Calculated properties

crystal, symmetry, system, functional, remark, result
chalcopyrite silver aluminum diselenide, -, +0.5% uniaxial strain along [001], HSE06, -, mean transverse strain -0.199 %
RbIBr₂ (rubidium dibromoiodide), No. 166, -1.2% uniaxial strain along [0001], r²SCAN, -, mean electron effective mass 0.95 electron masses
Rb-Mg-Bi compound RbMg₄Bi₃, No. 123, -, HSE06, -, calculated band gap 1.03 eV
Hf-Ru compound Hf₁₁Ru, No. 71, "-3.6% biaxial strain in the (010) plane, other dimensions held", PBEsol, -, "density of states within about 0.4 eV of the Fermi level 1.017 states/eV per atom; energy relative to the unstrained cell 45.62 meV/atom; mean in-plane stress, positive in tension -10.34 GPa"
AuCuGaAl, F-43m, on the lattice of NiCuGaAl, LDA, -, density of states within about 0.2 eV of the Fermi level 0.298 states/eV per atom; mean Fermi velocity 7.379 10⁵ m/s
TaNbRuCo3, R3m, +0.8% biaxial strain in the (11-20) plane, PBEsol, -, lattice constant a 4.761 Å; lattice constant c 12.07 Å; density 11.68 g/cm³; mean distance to the nearest neighbour 2.507 Å; shortest distance from Nb to its first shell of neighbours 2.776 Å; longest distance from Nb to its first shell of neighbours 2.966 Å
Sc2In2GaN5, R3m, at 20 GPa, PBEsol, -, lattice constant a 3.118 Å; lattice constant c 37.38 Å; density 7.272 g/cm³; mean distance to the nearest neighbour 2.169 Å; shortest distance from Sc to its first shell of neighbours 2.166 Å; longest distance from Sc to its first shell of neighbours 2.173 Å
HfZrNbSe₆ (hafnium zirconium niobium selenide), No. 146, -, rev-vdW-DF2, -, formation energy -1.15 eV per atom
GdCuAl4Ge2, R-3m, on the lattice of GdAuAl4Ge2, r²SCAN, -, net magnetic moment 0.89 μB per atom
PbCdSTe, No. 160, -, PBEsol, -, volume 26.2 Å³ per atom
ordered HgSn₀.₅Ge₀.₅P₂, No. 82, -, QSGW, -, calculated smallest direct gap 0.707 eV
Cu5BiO5, C2/m, -, LDA, doubtful: it includes the strain energy of another functional's geometry, formation energy -0.61 eV per atom